Q: What does DD-PBE0 on HSE06 geometries give for a nearest-neighbor Zr_Al–O_N pair in aluminum nitride (charge 0, spin 1, about Cs symmetry, nucleus: Al with 4 N at 1.85 to 1.90 Å, 3.33 Å from the atom with the most spin) (remark: the ground state is unsure; the isotropic part lacks core polarization)?
A: The isotropic ²⁷Al hyperfine coupling a is 5.02 MHz and the axial ²⁷Al hyperfine coupling b (A∥ = a + 2b) is 0.35 MHz.